{"formula": "hafnium monosilicide (HfSi)", "sg": "Cmmm", "case": "fixed TiSi cell", "xc": "r²SCAN", "remark": "doubtful", "D(E) averaged from about 0.2 eV below to about 0.2 eV above E_F [states/eV per atom]": 0.304}